Formula & Space group & Case & Theory & Remark & Result \\
\hline
Sc2Mn2Ga2C & C2/m & at 20 GPa & LDA & - & density of states within about 0.2 eV of the Fermi energy 0.520 states/eV per atom \\
Bi₂Eu₃ & R3̄c & - & GGA-PBEsol & - & formation energy per atom -0.74 eV atom⁻¹ \\
Pd₅DyGe₂ & Immm & - & GGA-PBEsol & - & volumetric mass density 10.43 g/cm3; avg. NN distance rNN 2.501 angstrom; unit-cell parameter a 3.818 angstrom; unit cell dimension b 7.177 angstrom; unit-cell parameter c 9.761 angstrom; avg. NN distance at the Dy site (20 neighbors) 3.399 angstrom \\
C₁₀H₂I₂O₂S₂ & C2/c & - & HSE06+D3 & - & volume per atom 17.5 Å^3/atom \\
HfPtS4 & C2/m & - & r2SCAN+D3(BJ) & - & formation energy per atom -1.11 eV atom⁻¹ \\
In₅Cu₂Ag & Cm & -0.8% (001) biaxial strain & GGA-PBEsol & - & strain energy Es 0.742 meV atom⁻¹; mean in-plane stress (negative in compression) -0.764 GPa \\
GeSi₁₀C₃ & R3m & - & r2SCAN+rVV10 & doubtful: it includes the strain energy of another functional's geometry & formation energy per atom 0.61 eV atom⁻¹ \\
Al₆N₃As₂P & Cm & - & PET-MAD-S 1.6 (machine-learned potential) & - & Debye temperature ΘD from the average sound velocity 587.1 K \\
Mn₁₂Si₅ & R32 & - & r²SCAN & - & density of states within about 0.4 eV of the Fermi energy 0.696 states/eV per atom; electron spin polarization in an energy window around EF -34.88 %; maximum site-projected spin moment 3.490 μB \\
LaYRh2In4 & C2/m & at 3 GPa & GGA-PBEsol & - & density of states within about 0.4 eV of the Fermi energy 0.502 states/eV per atom \\
Ni₂PtMnW₂ & P4mm & +0.8% (100) biaxial strain & SOGGA & - & density of states within about 0.4 eV of the Fermi energy 0.912 states/eV per atom; maximum site-projected spin moment 2.726 μB \\
CrO & P42/mmc & -1.6% biaxial strain in the (001) plane & r²SCAN & - & total magnetic moment per atom 0.00 μB per atom \\
Ga₂ZrFe₂ & I4/mmm & - & AM05 & - & total magnetic moment per atom 0.82 μB per atom \\
Y₂SeO₆ & I4̄2m & -1% (110) biaxial strain & LDA & - & conduction-band effective mass 0.69 mₑ \\
NiTi₃Te₆ & R3̄ & - & AM05 & - & density of states within about 0.2 eV of the Fermi energy 0.632 states/eV per atom \\
Al2Te5 & Cmc21 & - & r2SCAN+rVV10 & - & calculated band gap Eg 1.33 eV \\
Cd₆Zn₃MgS₂Te₈ & P1 & - & HSE & - & unit-cell parameter a 7.679 angstrom; unit cell dimension b 7.680 angstrom; unit-cell parameter c 11.74 angstrom; volumetric mass density 5.320 g/cm3; avg. NN distance rNN 2.616 angstrom \\
Sn₂ZnBeAs₄ & I4̄ & - & PET-MAD-S 1.6 (machine-learned potential) & - & formation energy per atom -0.26 eV atom⁻¹ \\
Zr₂LaNaO₆ & R3 & - & GGA-PBEsol & doubtful & orientationally averaged effective hole mass (harmonic average) 3.497 mₑ; elastic stiffness c44 66.10 GPa \\
RbNa2Tl3I6 & C2/m & - & HSE & - & formation energy per atom -1.16 eV atom⁻¹ \\
Co₄MnTe₆ & R3̄ & - & r²SCAN & not the ground state; doubtful & volume per atom 20.6 Å^3/atom \\
SiGe7N16 & R-3 & - & r²SCAN & - & volume per atom 8.4 Å^3/atom \\
Ni5SnSb & P4/mmm & - & GGA-PBEsol & - & formation energy per atom -0.16 eV atom⁻¹ \\
Ni₃Co₂Si₁₀ & Immm & - & r²SCAN & - & density of states within about 0.4 eV of the Fermi energy 0.149 states/eV per atom \\
CoPtZrHf & F4̄3m & - & HSE & - & volume per atom 17.8 Å^3/atom \\
Ni₅Co & P4/mmm & (001) biaxial strain, ε∥ = +1.5%, ε⊥ = 0 & MEAM (force field) & - & strain energy Es 6.274 meV atom⁻¹; mean in-plane stress (negative in compression) 5.898 GPa \\
uranium dibismuthide & P4/nmm & - & MACE-MPA-0 (machine-learned potential) & not the ground state & elastic stiffness c44 18.21 GPa; νH 0.300 \\
Cu₂Au₂La & I4/mmm & - & AM05 & - & density of states within about 0.2 eV of the Fermi energy 0.405 states/eV per atom \\
ZnMg₄Se₂Te₃ & Cm & - & r²SCAN & - & formation energy per atom -1.07 eV atom⁻¹ \\
Ta3NbW2Cu2 & Pmm2 & - & MS-B86bl & - & density of states within about 0.2 eV of the Fermi energy 0.854 states/eV per atom \\
Zr₃SSe₃Te₂ & P3m1 & (0001) biaxial strain, ε∥ = +2.4%, ε⊥ = 0 & MS-B86bl & - & density of states within about 0.2 eV of the Fermi energy 0.150 states/eV per atom \\
Zn₆Hg₂SeSTe₆ & Cm & - & SevenNet-l3i5 (machine-learned potential) & - & arithmetic mean of the Voigt and Reuss shear moduli 17.37 GPa; modulus of elasticity (Hill average) 46.15 GPa; νH 0.328; polycrystalline longitudinal sound velocity 3.391 km/s; vt (polycrystal) 1.714 km/s; Debye temperature ΘD from the average sound velocity 185.6 K \\